## PtPdSc (P6_3/mmc)
r2SCAN results
electric field gradient (EFG) Vzz at platinum nuclei: -22.9 ×10²¹ V/m²
η of the EFG at Pt: 0.00